Calculations on NbAmO4 (P2/c) with r2SCAN shifted to the HSE06 gap yield a n at 589 nm along the indicatrix axis 14° from the crystallographic c axis of 2.12, a RI at 589 nm (along b) of 2.15 and a refractive index at 589 nm in a direction 19° from the a axis of 2.27.

With r²SCAN, we obtain for Zn3NiLa3 (Imm2) a R at λ = 450 nm of 59 %, a R at λ = 550 nm of 59 %, a R at λ = 633 nm of 60 % and a R at λ = 650 nm of 61 %.